## 2H-VSe2, 2D sheet, 1-layer
r²SCAN+D3(BJ)-ATM results
net moment: 0.33 μB per atom

## NaMoF6 [Fm-3m], (001) surface, 8.4 Å film
SOGGA results
net moment: 0.12 μB per atom

## FePd2Cu, thin film exposing the (100) face, ~8 Å thick ({110} of the parent tetragonal lattice)
HISS results
remark: doubtful: the cells may be in different spin or electronic states, so their differences needn't come from the stated change
net moment: 0.97 μB per atom

## NdCrO4 [I41/amd]
PBEsol+SOC results
net moment: 0.66 μB per atom

## U2N2Te [I4/mmm, #139], (101) facet, 3.7 Å thick layer
PBEsol+D3(BJ)-ATM results
net moment: 0.80 μB per atom

## CsRbNiCl5 [Imm2, #44]
mBJ results
net moment: 0.12 μB per atom

## EuZn2Si2 [Fmmm, #69]
r2SCAN results
net moment: 1.39 μB per atom

## GdBiSO2 [Cm, #8]
PBEsol results
net moment: 1.40 μB per atom

## MnCoPt2Ni2 [P2/m], (001) surface, 12.7 Å film
LDA results
net moment: 1.19 μB per atom

## TiVC2, (11-20) film, about 7 Å thick (on the ordered crystal's own axes), with Cr for the outermost V
r2SCAN results
net moment: 0.27 μB per atom

## RuCo4Ni [Amm2], (010) surface, 5.0 Å film
HSE06 results
net moment: 1.78 μB per atom

## U2N3 [P-3m1], (0001) surface, 5.7 Å film
MS1 results
net moment: 0.60 μB per atom

## Mn2Fe3Ni2 [C2/m], (100) surface, 9.9 Å film
SCAN+rVV10 results
remark: not the ground state
net moment: 2.27 μB per atom

## Fe8Pt2NiPd [C2/m, #12]
mBEEF results
net moment: 2.08 μB per atom

## VPdTe4 [Cm]
optB86b-vdW results
net moment: 0.16 μB per atom

## ZrTiSn, (001) film, about 8 Å thick (on the ordered crystal's own axes), with Ga for the outermost Sn
MS-B86bl results
net moment: 0.35 μB per atom

## HfNb2VN4 [P3m1, #156], (11-20) facet, 5.9 Å thick layer
HSE06 results
net moment: 0.32 μB per atom

## SmCuSb2 [P4/nmm, #129]
PBEsol+SOC results
net moment: 1.38 μB per atom

## TiIr2RhAl4 [R-3m, #166], (11-20) facet, 4.3 Å thick layer
r2SCAN results
remark: not the ground state
net moment: 0.00 μB per atom

## Tb2BiO2 [I4/mmm, #139]
HSE06 results
net moment: 2.39 μB per atom

## PtCu2, thin film exposing the (001) face, ~11 Å thick, outermost Cu replaced by Fe
MS1 results
net moment: 0.64 μB per atom

## Co2PtNi8 [C2/m, #12], (001) facet, 16.1 Å thick layer
PBEsol results
net moment: 0.83 μB per atom

## Co3PtNi3 [P63/m, #176], (0001) facet, 8.2 Å thick layer
HSEsol results
net moment: 1.34 μB per atom

## FeRh4 [I4/mmm]
HSE06 results
remark: not the ground state
net moment: 0.86 μB per atom